Relaxed structures from a DFT study of Sn on In's site next to interstitial O in In2O3 (Ia-3)

They can include metastable forms, forms that only their symmetry keeps from distorting, and reference structures, such as a clean host or a free molecule. Many lattices were held, and may come from another functional. Learned potentials proposed many of the starting structures, and made any amorphous part.

A supercell with the defect (31 In, 49 O and 1 Sn atoms, charge +1), relaxed in r2SCAN:
81
Lattice="0 10.157 0 0 0 -10.157 -10.157 0 0" pbc="T T T"
In -0.016 0.113 -10.075
In -7.609 2.904 -10.148
In -5.029 5.047 -10.146
Sn -7.454 7.88 -10.017
O -6.503 1.325 -9.176
O -3.631 3.732 -9.173
O -1.391 8.836 -9.184
O -8.601 6.429 -9.123
O -8.717 9.146 -8.87
O -0.994 1.465 -8.79
O -9.189 3.681 -8.827
O -1.297 6.062 -8.756
O -4.075 6.507 -8.806
O -6.017 8.682 -8.806
O -3.738 0.964 -8.731
O -6.396 4.097 -8.721
In -10.148 7.613 -7.96
In -5.065 2.537 -7.945
In -7.26 0.015 -7.602
In -2.203 0.002 -7.604
In -7.937 5.039 -7.582
In -2.861 5.083 -7.62
In -10.155 2.552 -7.274
In -5.054 7.581 -7.234
O -8.827 0.94 -6.535
O -1.343 4.102 -6.52
O -6.412 6.034 -6.476
O -3.746 9.184 -6.506
O -6.045 1.423 -6.405
O -4.105 3.654 -6.414
O -9.192 6.494 -6.433
O -0.956 8.732 -6.435
O -8.729 3.705 -6.053
O -6.505 8.808 -6.066
O -1.421 1.339 -6.045
O -3.656 6.403 -6.036
In -7.616 2.186 -5.077
In -2.545 2.873 -5.08
In -0.01 5.044 -5.11
In -5.078 5.064 -5.061
In -7.624 7.265 -5.081
In -2.56 7.965 -5.097
In -5.078 10.153 -5.075
In -0.005 10.155 -5.08
O -1.48 6.368 -4.177
O -3.66 1.334 -4.11
O -6.51 3.727 -4.107
O -8.739 8.798 -4.105
O -9.188 1.431 -3.749
O -0.978 3.64 -3.746
O -8.825 5.987 -3.727
O -6.065 6.5 -3.695
O -4.136 8.731 -3.729
O -1.379 9.175 -3.703
O -6.411 0.949 -3.638
O -3.747 4.099 -3.649
In -0.075 7.525 -3.039
In -5.084 2.545 -2.885
In -7.965 0.032 -2.56
In -2.876 0.004 -2.545
In -7.286 5.088 -2.545
In -2.215 5.058 -2.54
In -0.001 2.558 -2.2
In -5.068 7.616 -2.188
O -9.552 9.008 -1.532
O -1.347 0.987 -1.424
O -8.808 4.142 -1.422
O -3.75 6.046 -1.425
O -1.026 6.502 -1.395
O -4.118 1.435 -1.345
O -6.049 3.676 -1.341
O -8.828 7.731 -1.336
O -6.525 9.174 -1.304
O -8.73 1.371 -0.961
O -1.411 3.748 -0.964
O -3.683 8.829 -0.961
O -6.445 6.436 -0.874
In -5.069 0.039 -0.006
In -2.543 2.213 -0.015
In -10.134 5.126 -0.035
In -2.525 7.29 -0.014

A supercell with the defect (31 In, 49 O and 1 Sn atoms, charge +1), relaxed in HSE06:
81
Lattice="0 10.157 0 0 0 -10.157 -10.157 0 0" pbc="T T T"
In -0.02 0.115 -10.08
In -7.608 2.902 -10.146
In -5.03 5.049 -10.14
Sn -7.458 7.879 -10.019
O -6.5 1.321 -9.169
O -3.631 3.733 -9.168
O -1.388 8.837 -9.18
O -8.601 6.431 -9.123
O -8.716 9.144 -8.872
O -0.997 1.465 -8.795
O -9.18 3.686 -8.827
O -1.295 6.068 -8.762
O -4.07 6.505 -8.803
O -6.027 8.671 -8.807
O -3.738 0.968 -8.732
O -6.393 4.087 -8.716
In -10.147 7.613 -7.961
In -5.062 2.534 -7.94
In -7.262 0.013 -7.6
In -2.204 0.002 -7.605
In -7.933 5.043 -7.584
In -2.859 5.082 -7.62
In -10.154 2.553 -7.279
In -5.053 7.58 -7.234
O -8.828 0.945 -6.537
O -1.34 4.097 -6.524
O -6.41 6.037 -6.468
O -3.746 9.178 -6.503
O -6.05 1.419 -6.403
O -4.097 3.652 -6.412
O -9.185 6.493 -6.436
O -0.961 8.733 -6.439
O -1.42 1.338 -6.054
O -8.728 3.706 -6.061
O -6.504 8.808 -6.068
O -3.656 6.401 -6.04
In -7.615 2.189 -5.079
In -2.544 2.868 -5.081
In -0.01 5.043 -5.113
In -5.077 5.061 -5.059
In -7.624 7.265 -5.079
In -2.56 7.962 -5.098
In -5.078 10.151 -5.071
In -0.005 10.154 -5.083
O -1.475 6.37 -4.176
O -3.661 1.333 -4.103
O -6.508 3.726 -4.101
O -8.742 8.797 -4.101
O -9.183 1.431 -3.754
O -0.984 3.64 -3.75
O -8.825 5.989 -3.731
O -6.071 6.495 -3.689
O -4.133 8.73 -3.727
O -1.379 9.169 -3.709
O -6.409 0.957 -3.637
O -3.748 4.094 -3.648
In -0.073 7.524 -3.038
In -5.083 2.546 -2.879
In -7.962 0.04 -2.564
In -2.874 0.004 -2.547
In -7.288 5.086 -2.545
In -2.217 5.059 -2.543
In -0.003 2.559 -2.204
In -5.067 7.613 -2.186
O -9.534 9.017 -1.532
O -1.352 0.996 -1.425
O -8.81 4.141 -1.423
O -3.75 6.05 -1.42
O -1.03 6.499 -1.398
O -4.117 1.434 -1.343
O -6.055 3.682 -1.337
O -8.855 7.759 -1.312
O -6.531 9.167 -1.302
O -8.733 1.377 -0.967
O -1.412 3.749 -0.974
O -3.686 8.83 -0.967
O -6.441 6.44 -0.868
In -5.071 0.037 -0.006
In -2.545 2.216 -0.016
In -10.137 5.121 -0.037
In -2.524 7.292 -0.015

A supercell with the defect (31 In, 49 O and 1 Sn atoms, charge +1), relaxed in PBEsol:
81
Lattice="0 10.157 0 0 0 -10.157 -10.157 0 0" pbc="T T T"
In -0.016 0.113 -10.075
In -7.609 2.905 -10.146
In -5.028 5.046 -10.144
Sn -7.453 7.881 -10.015
O -6.5 1.326 -9.174
O -3.63 3.732 -9.17
O -1.389 8.835 -9.182
O -8.608 6.425 -9.121
O -8.72 9.147 -8.859
O -0.998 1.465 -8.791
O -9.186 3.685 -8.825
O -1.299 6.066 -8.76
O -4.076 6.506 -8.805
O -6.013 8.688 -8.803
O -3.735 0.968 -8.735
O -6.395 4.093 -8.72
In -10.148 7.613 -7.96
In -5.062 2.536 -7.945
In -7.259 0.016 -7.6
In -2.202 0.002 -7.605
In -7.937 5.04 -7.581
In -2.862 5.085 -7.62
In -10.153 2.552 -7.275
In -5.054 7.581 -7.232
O -8.826 0.944 -6.532
O -1.343 4.097 -6.522
O -6.413 6.035 -6.472
O -3.746 9.183 -6.505
O -6.045 1.422 -6.406
O -4.101 3.657 -6.415
O -9.19 6.491 -6.432
O -0.959 8.734 -6.435
O -8.73 3.706 -6.055
O -6.503 8.807 -6.066
O -1.418 1.339 -6.049
O -3.657 6.403 -6.037
In -7.615 2.186 -5.077
In -2.545 2.871 -5.082
In -0.012 5.042 -5.112
In -5.078 5.063 -5.06
In -7.625 7.263 -5.08
In -2.561 7.967 -5.099
In -5.078 10.153 -5.074
In -0.004 10.155 -5.081
O -1.484 6.364 -4.183
O -3.661 1.335 -4.107
O -6.51 3.728 -4.103
O -8.742 8.796 -4.103
O -9.187 1.431 -3.75
O -0.982 3.641 -3.747
O -3.748 4.096 -3.651
O -8.825 5.986 -3.726
O -6.067 6.498 -3.695
O -4.133 8.733 -3.728
O -1.379 9.172 -3.706
O -6.41 0.954 -3.64
In -0.077 7.521 -3.045
In -5.084 2.546 -2.884
In -7.964 0.035 -2.562
In -2.875 0.004 -2.547
In -7.285 5.088 -2.543
In -2.215 5.057 -2.541
In -0.001 2.558 -2.2
In -5.068 7.616 -2.187
O -9.547 9.012 -1.536
O -1.346 0.989 -1.424
O -8.808 4.139 -1.42
O -3.749 6.048 -1.422
O -1.027 6.499 -1.398
O -4.114 1.434 -1.347
O -6.051 3.679 -1.34
O -8.849 7.734 -1.319
O -6.52 9.17 -1.312
O -8.73 1.371 -0.962
O -1.409 3.749 -0.968
O -3.682 8.829 -0.965
O -6.444 6.431 -0.878
In -5.069 0.039 -0.008
In -2.543 2.213 -0.017
In -10.135 5.126 -0.036
In -2.525 7.29 -0.015

A supercell with the defect (31 In, 49 O and 1 Sn atoms, charge +1), relaxed in RPBE:
81
Lattice="0 10.157 0 0 0 -10.157 -10.157 0 0" pbc="T T T"
In -0.005 0.12 -10.066
In -7.607 2.907 -10.146
In -5.022 5.043 -10.145
Sn -7.448 7.881 -10.012
O -6.512 1.324 -9.176
O -3.616 3.737 -9.171
O -1.395 8.845 -9.186
O -8.597 6.422 -9.121
O -8.718 9.148 -8.853
O -0.996 1.479 -8.794
O -9.192 3.676 -8.832
O -1.293 6.064 -8.75
O -4.08 6.52 -8.813
O -6 8.685 -8.806
O -3.741 0.965 -8.725
O -6.387 4.1 -8.71
In -10.145 7.617 -7.961
In -5.061 2.537 -7.945
In -7.256 0.016 -7.598
In -2.202 0.002 -7.605
In -7.938 5.035 -7.579
In -2.862 5.088 -7.621
In -10.153 2.553 -7.273
In -5.055 7.579 -7.23
O -8.835 0.936 -6.547
O -1.34 4.101 -6.533
O -6.409 6.031 -6.483
O -3.755 9.189 -6.517
O -6.042 1.433 -6.398
O -4.107 3.65 -6.409
O -9.196 6.499 -6.427
O -0.956 8.723 -6.429
O -6.516 8.811 -6.061
O -1.43 1.334 -6.045
O -8.72 3.707 -6.048
O -3.649 6.397 -6.034
In -7.616 2.18 -5.074
In -2.548 2.873 -5.082
In -0.015 5.039 -5.112
In -5.08 5.064 -5.058
In -7.627 7.261 -5.08
In -2.564 7.969 -5.1
In -5.08 10.15 -5.072
In -0.006 10.156 -5.081
O -1.501 6.355 -4.19
O -3.653 1.328 -4.111
O -6.523 3.732 -4.106
O -8.733 8.803 -4.11
O -9.192 1.438 -3.753
O -0.979 3.628 -3.751
O -8.832 5.977 -3.719
O -6.064 6.511 -3.702
O -4.138 8.722 -3.733
O -1.377 9.178 -3.699
O -6.405 0.944 -3.625
O -3.755 4.1 -3.64
In -0.084 7.521 -3.054
In -5.087 2.544 -2.887
In -7.969 0.025 -2.56
In -2.874 0.005 -2.544
In -7.282 5.092 -2.541
In -2.214 5.055 -2.54
In -10.156 2.558 -2.197
In -5.069 7.62 -2.184
O -9.567 8.993 -1.531
O -1.335 0.983 -1.431
O -8.812 4.141 -1.43
O -3.754 6.047 -1.434
O -1.027 6.512 -1.396
O -4.116 1.447 -1.342
O -6.046 3.667 -1.335
O -8.826 7.712 -1.338
O -6.514 9.172 -1.317
O -8.713 1.361 -0.959
O -1.415 3.756 -0.961
O -3.671 8.838 -0.96
O -6.45 6.421 -0.874
In -5.069 0.043 -0.009
In -2.541 2.212 -0.018
In -10.13 5.134 -0.038
In -2.524 7.294 -0.015
